B-V2O5 (C2/c), As substituting for V, 1 in 8 by DFT-HSE06 -> calculated largest E$_g$ near the Fermi energy 3.104 eV, calculated gap between the highest occupied and lowest unoccupied levels 3.104 eV; vs experiment: undoped V2O5 (Pmmn): band gap 2.2 eV
AlIn$_2$GaTeSeS$_2$ (Pm, no. 6) by AM05 (remark: doubtful: the cell and its end members may not have kept one structure) -> ΔE$_{mix}$ vs. Pm In$_3$GaTeSeS$_2$ and Pm Al$_3$GaTeSeS$_2$ 15.50 meV/atom
HfZr$_4$TiN$_6$ (P3m1, no. 156) by r²SCAN+SOC -> DOS near E$_F$ (about ±0.4 eV) 0.333 states/eV per atom
YAgPb$_2$S$_4$ (P2/m, no. 10) by DFT-r2SCAN -> incompressibility 66 GPa
Sr$_2$MnRh$_4$Sb$_3$ (P$\bar{4}$m2, no. 115), Sb-site Bi (Bi$_\text{Sb}$) (4-fold site), 16.7% Bi by HISS (remark: not the ground state) -> DOS near E$_F$ (about ±0.4 eV) 0.415 states/eV per atom, spin polarization near E$_F$ -9.40 %, net spin magnetic moment per cell 7.695 μ_B, maximum local spin moment 4.541 μ_B
In$_5$P$_2$AsSb$_2$ (F222, no. 22), In-site Zn (Zn$_\text{In}$) (next to 4 Sb), 1 in 15 by MACE-MPA-0 (machine-learned potential) -> substitutional energy -0.2 eV
Sr$_3$Mn$_2$FeO$_9$ (P3m1, no. 156), neutral vacancy on the Sr sublattice (V$_\text{Sr}$) (site 2 of 3), 45-atom cell, from the pure elements by DFT-HSE06 (remark: doubtful: it includes the strain energy of another functional's geometry) -> energy of formation 9.8 eV
NiAs-type NiS, (10$\bar{1}$0) surface, 11.8 Å film by DFT-r2SCAN -> nearest-neighbor distance averaged over all atoms 2.326 Å, vertical distance between the film's topmost and bottommost nuclei 10.76 Å, smallest interatomic separation 2.312 Å